At the HSE06 on r2SCAN geometries level, an O atom (bonded to 3 In and 1 Ga; 3.86 Å from the defect) at interstitial H (charge +1; as a hydroxyl; nearest metals In at 2.6 Å, Zn at 2.7 Å, In at 2.7 Å, Ga at 2.7 Å and In at 2.8 Å) in amorphous mixed oxide of indium, gallium and zinc in the atomic proportions 3:1:1 (remark: such values missed their lab check; a learned potential made the glass) shows a quadrupole coupling C_Q of ¹⁷O of 3.26 MHz.
At the PBEsol level, an isolated Mo adatom on Mo(110) with 0.25 ML of Ag substituted into the surface layer (remark: the same calculation in r2SCAN+rVV10 missed its lab check on metal adatoms; the added element's arrangement is assumed) shows an adsorption energy from the free atom (negative if bound) of -5.947 eV.
According to rev-vdW-DF2, the step in which adsorbed AlH(CH3)2 and adsorbed RuF5 react to give adsorbed AlH(CH3)2F and adsorbed RuF4 on Al-terminated RuAl(100) has a Ru-F distance in the transition state (breaking bond) of 2.76 Å, a Al-F distance in the transition state (forming bond) of 4.10 Å, a magnitude of the transition state's imaginary frequency (rigid slab) of 192 cm-1, a net Bader charge on the adsorbate in the transition state of -3.61 e and a zero-point correction to the forward barrier of -0.03 eV.
At the optB88-vdW//rev-vdW-DF2 level, *Co(NO) → *Co + *NO on Co(0001) (remark: the same calculation in rev-vdW-DF2 missed its lab check; a ligand is bound by another atom than usual) shows an activation barrier from the adsorbed reactant of 0.21 eV.
According to ωB97M-V//ωB97X-D3(BJ), the product complex of the gas-phase reaction Hf(CH3O)3Cp + C6H5OH → Hf(OC6H5)(CH3O)2Cp + CH3OH (singlet; second reactant: a molecular model of a phenolic hydroxyl; surface modeled: an oxidised carbon mask, or a resist) (remark: not checked against measurements) has an enthalpy at 298 K relative to the separated reactants of -55.6 kJ/mol.
At the ωB97X-D3(BJ) level, gaseous Rh(SiH3)(CO)4⁻ (doublet, anion of: tetracarbonyl(silyl)rhodium) shows a largest C-Rh-Si angle of 177 degrees.
At the ωB97M-V//ωB97X-D3(BJ) level, the gas-phase dissociation ZnMeF → ZnMe + F (remark: not checked against measurements) shows a bond dissociation energy at 0 K of 5.53 eV.
According to ωB97M-V//ωB97X-D3(BJ), the gas-phase dissociation ZrEt4⁺ (rearranged) → ZrEt3 + C2H5⁺ (remark: not checked against measurements) has a dissociation energy at 0 K of 3.80 eV.
According to ωB97M-V//ωB97X-D3(BJ), the reaction GaF(OH)2⁺(g) → GaF(OH)(g) + OH⁺(g) (remark: not checked against measurements) has a dissociation energy at 0 K of 5.87 eV.
According to PBEsol ΔSCF on HSE06 geometries, an O atom (bonded to 3 Hf at 2.05 to 2.10 Å; 1.5 Å into the amorphous HfO2 from the interface) in a stack of amorphous La2O3 on amorphous HfO2 (remark: atoms' shifts narrowly missed their lab check; one small model of the interface; includes this model's interface dipole) has a core-level O 1s binding-energy shift (relative to the mean line inside the amorphous La2O3) of 1.13 eV, an initial-state part of the O 1s shift (relative to the mean line inside the amorphous La2O3) of 0.74 eV and a final-state (screening) part of the O 1s shift (relative to the mean line inside the amorphous La2O3) of 0.39 eV.
At the r2SCAN level, the point defect Mn_{Ga} in gallium arsenide (GaAs) shows a distance from the Mn atom to its nearest neighbour, As (charge 0) of 2.46 Å, a displacement of the Mn atom from the lattice site (charge 0) of 0.06 Å, a distance from the Mn atom to its nearest neighbour, As (charge -1) of 2.47 Å and a displacement of the Mn atom from the lattice site (charge -1) of 0.06 Å.
According to LAK, LuNi2Al3 [#191] (r2SCAN structure) has a mean Fermi velocity of 5.81 ×10⁵ m/s.
According to r2SCAN ΔSCF on HSE06 geometries, an In atom (bonded to 4 As at 2.64 to 2.66 Å; 6.6 Å into the InAs from the interface) in a stack of HfO2 on the In-terminated InAs(001) surface (remark: atoms' shifts narrowly missed their lab check; one small model of the interface) has a core-level In 3d binding-energy shift (relative to the mean line inside the InAs) of 0.02 eV.
According to RPBE on rescaled r2SCAN geometries, the W-H pair (W on Cu's site and interstitial H) in Cu [Fm-3m] (108-site supercell, 4.04 Å apart, sharing 1 host neighbour, H beside 6 Cu) (remark: not checked against measurements) has a binding energy (positive if they attract) of 0.062 eV.
According to transition-state theory on rev-vdW-DF2//r2SCAN+rVV10 (no better than guessing on published processes), the initial uptake of Si2Cl6 after the inhibitor (dimethylamino)trimethylsilane (100 Pa; a layer with a one-molecule gap in each cell wherever it stays, which leaves SiOCH with none) on bare Cu(111) against SiOCH (modelled by methylated amorphous SiO2 with 2.8 Si-CH3 and 1.4 OH per nm²) (precursor at 10 Pa) (remark: this method missed its lab check on sticking probabilities; first steps on ideal surfaces, not a film's selectivity; one patch of a glass that a learned potential made; the limits are for a further step that takes 1 s or no time; the slab may have a lower form; this approach missed its lab check on selectivity; uptake on Cu(111) may be too low) has a lower limit of log10 of the uptake rate on Cu(111) over that on SiOCH (550 °C) of 0.0 and a upper limit of log10 of the uptake rate on Cu(111) over that on SiOCH (550 °C) of 1.9.
At the LC-ωPBE-D3(BJ)/SMD//B3LYP-D4 level, the aqueous cleavage of the Si-O bond of Si(OH)3-OSiH3 (a cluster model of SiO2) by HF (6 further explicit waters, etchant at 1 mol/L, associative path) (remark: this method missed its lab check) shows a Gibbs energy barrier at 25 °C (largest rise from the reactants or any minimum reached first) of 63.4 kJ/mol and a log10 of the Eyring rate per bond in s⁻¹ (25 °C, 1 mol/L of etchant) of 1.7.
According to PBE0-D3(BJ)/SMD//B3LYP-D4, Si–N bond cleavage in Si(NH2)2F-NHSiH3 (silicon nitride cluster model) via acid hydrolysis with aqueous H3O⁺ (4 further explicit waters, etchant at 1 mol/L, associative path) (remark: this method missed its lab check; probably overstates the barrier, as another protonated group would leave first; ωB97M-V's Si-N barriers are far below those from measured etch rates) has a Gibbs energy barrier at 25 °C (largest rise from the reactants or any minimum reached first) of 30.2 kJ/mol and a log10 of the Eyring rate per bond in s⁻¹ (25 °C, 1 mol/L of etchant) of 7.5.
At the r2SCAN+rVV10 level, a TiN(111)/t-HfO2(100)/TiN(111) capacitor (P42/nmc film, Ti-terminated electrodes) under short-circuit boundary conditions (8 cation planes thick, clamped to the polar phase's lattice, pseudocubic indices, fourfold axis in the plane along the polar phase's long axis, rock-salt TiN strained to fit the film, abrupt single-domain model, at the wider of its two interfaces) (remark: not checked against measurements) shows an areal density of contacts from the film's O to the electrode's Ti of 22.9 per nm², a shortest length of contacts from the film's O to the electrode's Ti of 2.10 Å, a mean length of contacts from the film's O to the electrode's Ti of 2.17 Å, an areal density of contacts from the film's Hf to the electrode's Ti of 25.5 per nm², a shortest length of contacts from the film's Hf to the electrode's Ti of 2.81 Å and a mean length of contacts from the film's Hf to the electrode's Ti of 3.33 Å.
According to CCSD(T)//ωB97X-D3(BJ), the gas-phase dissociative electron attachment e⁻ + MeCN → CN + CH3⁻ (parent molecule: acetonitrile) (remark: not checked against measurements) has a thermochemical threshold energy at 0 K of 5.15 eV.
At the BEEF-vdW on rescaled rev-vdW-DF2 geometries level, Ni in place of one Ru atom 4.6 Å below the Ru(10-10) surface (remark: the same calculation in rev-vdW-DF2 missed its lab check on pure metals) shows a substitution energy (Ni taken from ferromagnetic solid Ni, Ru returned to solid Ru) of 0.31 eV.
According to ωB97M-V//r2SCAN+rVV10, the reaction O-H* + SiMe3(NMe2) → O-SiMe3* + HNMe2 (first ligand exchange) on hydroxylated (101) surface of α-cristobalite SiO2, 4.9 OH nm⁻², all single silanols (1.63 nm² cell) (remark: r2SCAN+rVV10 missed its lab check on barriers) has an activation barrier (from the adsorbed state) of 0.56 eV, a transition-state energy (relative to the separated reactants) of -0.41 eV, a reverse barrier (from the adsorbed products) of 1.34 eV and an overall barrier (largest rise from any state to a later one, desorption included) of 0.76 eV.
At the r2SCAN+rVV10 level, the reaction Ta-N + HF → Ta-F + H-N of one molecule with one Ta-N bond in Ta3N5 glass (at one 2.08 Å bond picked for a low transition state, with the attacked Ta bonded to 6 N, and the leaving N to 3 Ta at angles of 90° and 100° to the bond) (remark: this method missed its lab check on reaction energies; a learned potential made the glass; the search is unsure in glasses with a metal; the molecule falls apart with no barrier; the attacked bond doesn't fully break) shows a free energy of reaction (each gas at 1 bar, 25 °C) of -0.80 eV, a free energy of reaction (each gas at 1 bar, 400 °C) of -0.20 eV and a free energy of reaction (each gas at 1 bar, 900 °C) of 0.56 eV.
According to B2GP-PLYP-D3(BJ)//ωB97X-D3(BJ), the gas-phase dissociative ionization e⁻ + Zn(OEt) → Zn + OEt⁺ (rearranged) + 2 e⁻ (remark: not checked against measurements) has a thermochemical threshold energy at 0 K of 7.49 eV.
According to HSE06, an O atom (bonded to 1 Si at 1.55 Å; 2.9 Å from the defect's centre; 3.7 Å into the amorphous SiO2 from the interface) at a Si dangling bond (backed by three O) with added O (charge -1; 3.0 Å into the amorphous SiO2 from the interface) in a stack of SiO2/Si(001) (remark: one small model of the interface; a bond of the stack has broken) has an intrinsic-atomic-orbital (IAO) charge of O (ground state) of -0.99 e.